Computed values

Task: estimate the DFT-r2SCAN result for L12 Ag3Au.
Answer: modulus of rigidity 29.6 GPa, tensile modulus 81.8 GPa, Poisson's ratio 0.38, density 12.5 g/cm³, B 115 GPa and universal anisotropy index A^U 1.1

Q: What does r²SCAN+U give for monoclinic BaIn2TiF8 (P2/m)?
A: The density is 4.27 g/cm³.

Task: estimate the r²SCAN+rVV10 result for monoclinic Sr3In2P4 (C2/c).
Answer: hole mass 17° off the ab-plane normal 0.23 m₀, effective mass of holes at 17° to the a-axis 0.67 m₀ and b-axis hole effective mass 0.78 m₀

Task: estimate the DFT-r2SCAN result for cubic VCo (Pm-3m).
Answer: distance between the nearest vanadium and cobalt atoms 2.50 angstrom

Task: estimate the r²SCAN+U+rVV10 result for triclinic LiVCl4 (P-1).
Answer: hole density-of-states effective mass 5.4 m₀, effective density of states in the valence band at 300 K 3.1e+20 cm^-3 and separation of the two highest valence bands in the VBM spin channel 0.44 eV

Task: estimate the DFT-r2SCAN result for hexagonal Sc5Ga3Al (P63/mcm).
Answer: scandium 3d density of states at the Fermi energy per eV per scandium atom 0.82, gallium 4s density of states at the Fermi energy per eV per gallium atom 0.014, gallium 4p density of states at the Fermi energy per eV per gallium atom 0.22 and aluminum 3p density of states at the Fermi energy per eV per aluminum atom 0.16

Task: estimate the DFT-r2SCAN result for monoclinic CsPrP4O12 (P21).
Answer: elastic stiffness constant C44 34.0 GPa, elastic stiffness constant C55 24.6 GPa, elastic stiffness constant C66 27.4 GPa, elastic stiffness constant C15 2.7 GPa, elastic stiffness constant C25 8.5 GPa and elastic stiffness constant C35 -0.8 GPa

Q: What does DFT-r2SCAN give for monoclinic Sr8Zn2In (C2/m)?
A: The distance between the nearest strontium and zinc atoms is 3.29 angstrom and the distance between the nearest strontium and indium atoms is 3.57 angstrom.

Q: What does DFT-r2SCAN give for orthorhombic Ba2Pd5Ge4 (Cmce)?
A: The interband contribution to ε_2 at 3 eV is 9.4 and the interband contribution to ε_2 at 5 eV is 6.2.

Task: estimate the r²SCAN+rVV10 result for monoclinic Cs2Hg3I8 (Cm).
Answer: B/G ratio 2.18, longitudinal wave velocity 1.73 km s⁻¹, shear wave velocity 0.93 km s⁻¹, mean acoustic wave velocity 1.03 km s⁻¹, θ_D 87 K and κ_min 0.16 W/mK

Task: estimate the r²SCAN+U result for Mg2FeTa2O8 (C2/c).
Answer: c-axis hole effective mass 35 m₀ and b-axis hole effective mass 50 m₀

Q: What does DFT-r2SCAN give for rhombohedral La2Pd15Ag2 (R-3m)?
A: The Re(ε) at 633 nm is -2.9 and the imaginary part of the dielectric function at 633 nm is 18.

Task: estimate the r²SCAN+U result for SrNiReO6 (C2).
Answer: absolute difference between majority- and minority-spin VBM energies 0.33 eV and CBM offset between the two spin channels 0.79 eV

Task: estimate the DFT-HSE06 result for orthorhombic Cs2NiRh2Se4 (Fmmm).
Answer: calculated band-gap energy 1.50 eV

Q: What does r²SCAN+rVV10 give for BaAg2SnAs (I4mm)?
A: The density of electronic states at ε_F is 0.25 per eV per atom.

Q: What does DFT-r2SCAN give for orthorhombic AgAl2 (Pmmn)?
A: The principal EFG component V_zz at the Ag site is 1.05 ×10²¹ V/m² and the EFG asymmetry parameter η at the Ag site is 0.81.